At the r²SCAN level, a neutral Pd-on-Si antisite (PdSi) in SrMgPdSi2 (I-4m2) (25-atom supercell) shows a mean outward relaxation of the nearest neighbours around the defect of 0.071 Å and a maximum change in position of a host atom of 0.199 Å.